Simulation summary

According to DFT-LDA, ordered Cd0.5Hg0.5Te in P-4m2 has an alloy formation enthalpy from the F-43m parent compounds CdTe and HgTe of 3.927 meV per atom. At the vdW-DF-C09 level, a neutral vacant gallium site (next to 1 Ga and 3 Te) in ordered GaTe0.5Se0.5 in P-6m2 (32-atom cell, from the pure elements) (remark: doubtful: it includes the strain energy of another functional's geometry) shows a ΔEf of 1.64 eV.